Computed values

| Crystal | Space group | Case | Theory | Remark | Result |
|---|---|---|---|---|---|
| MoRh2Al | I4/mmm | - | HSE06 | - | calculated bandgap 0.00 eV |
| rhombohedral WCd$_{2}$MgO$_{6}$ | R3 | +3% shear deformation between [0001] and [11-20] | DD-r²SCANH+SOC | - | calculated bandgap 4.59 eV |
| BaSrZnAg | F-43m | - | HISS | without LO-TO splitting | top zone-centre optical mode 104 1/cm |
| tetragonal PtOsCaSi$_{2}$ | I-4m2 | - | optB86b-vdW | - | formation energy -0.77 eV atom⁻¹ |
| tetragonal WVNb | I4mm | - | PBEsol | - | lowest q = 0 optical phonon frequency ν$_{opt}$ (minus sign if imaginary) 180.7 1/cm |
| tetragonal Al$_{3}$Co$_{2}$Ti | P4/mmm | - | PET-OMat-S (machine-learned potential) | - | Hill-averaged shear modulus G$_{H}$ 92.21 GPa; Hill Young's modulus E$_{H}$ 227.8 GPa; C11 238.4 GPa; C12 83.44 GPa; C13 108.4 GPa; C33 212.1 GPa |
| orthorhombic PtPd$_{2}$Fe | Fmmm | - | vdW-DF-cx | - | magnetic moment 1.01 μB/atom |
| tetragonal Pb$_{2}$CsF$_{5}$ | I4/mmm | - | PBEsol | - | lowest q = 0 optical phonon frequency ν$_{opt}$ (minus sign if imaginary) 46.69 1/cm; ⟨ε$_{∞}$⟩ 3.342; direction-averaged n(0) 1.828; optical birefringence (extraordinary minus ordinary) -0.113 |